Computed values

According to HSE06, the (101) surface of Ca2ScPd3 in P4/mmm (9.6 Å film) has a calculated band-gap energy of 0.00 eV.

At the HSE06 level, a (100) slab of Hf₂Ta₃VC₆ in C2/m (9.4 Å thick) shows a calculated band-gap energy of 0.00 eV.

According to PBEsol, the (010) surface of Cu2SiS3 in Fdd2 (11.0 Å film) has a conduction band minimum below the vacuum level of 4.64 eV.

According to HSE06, the W_V defect in VCrB₂ in Amm2 (substitution level 1/7) has an electronic DOS in a window of about ±0.4 eV centered on the Fermi energy of 0.356 states/eV per atom.

At the r2SCAN+D3(BJ)-ATM level, a (010) slab of Li₃TaO₄ in C2/m (4.6 Å thick) shows a conduction band minimum below the vacuum level of 4.70 eV.

At the HSEsol level, WP2 in C2/m shows an electronic DOS in a window of about ±0.4 eV centered on the Fermi energy of 0.199 states/eV per atom.

According to HSE06@PBE, the (001) surface of KSbF6 in Fm-3m (9.0 Å film) has an E_vac − E_VBM of 11.63 eV.

According to LAK, Cu₄Zn₂SnGeSe₈ in Amm2 (remark: doubtful: it includes the strain energy of another functional's geometry) has an E_form of -0.48 eV atom⁻¹.

At the r2SCAN+D3(BJ) level, Ge substituting for N (site 5 of 7) in In6AlN7 in R3m (3.57% Ge) (remark: doubtful: the moment doesn't fit the electron count, so bands are partly filled on this k-mesh) shows a total spin magnetic moment of the cell of 0.556 μB and a maximum local spin moment of 0.143 μB.

At the PBEsol level, CaAgAl₆ in P4/mmm shows an electronic DOS in a window of about ±0.4 eV centered on the Fermi energy of 0.267 states/eV per atom.

According to r2SCAN, Ba₅Ta₄O₁₅ in P-3m1 has an electron effective mass of 0.92 m_0.

According to HSE06, the Ca_Y defect (6-fold site) in YNi₃Ga₂ in P6/mmm (substitution level 1/6) has an electronic DOS in a window of about ±0.4 eV centered on the Fermi energy of 0.395 states/eV per atom.